Calculated properties

Within SevenNet-0 (machine-learned potential), Cs2MnFeC6N6 [Fm-3m] is found to have a formation energy of -0.25 eV per atom. Within PBEsol, Y<sub>3</sub>CuO [P4/mbm] is found to have a formation energy of -1.25 eV per atom. MgCdHg2S4 [P4mm] was studied in r2SCAN (remark: doubtful), where its formation energy equals -0.59 eV per atom. CsKUBr<sub>6</sub> [F-43m] was studied in PET-OMat-S (machine-learned potential), where its formation energy equals -1.73 eV per atom. Ru<sub>2</sub>TiNiAl<sub>4</sub> [P4mm] was studied in HSE06, where its formation energy equals -0.73 eV per atom. Within r2SCAN, Hf<sub>3</sub>Si<sub>2</sub> [P4/mbm] is found to have a formation energy of -0.84 eV per atom. HfSnPt<sub>2</sub>Te<sub>8</sub> [P2/m] was studied in LDA (remark: doubtful: it includes the strain energy of another functional's geometry), where its formation energy equals -0.34 eV per atom. Within r2SCAN, ZrTiMn<sub>2</sub>Co<sub>2</sub> [Pc] (remark: doubtful: it includes the strain energy of another functional's geometry) is found to have a formation energy of -0.14 eV per atom.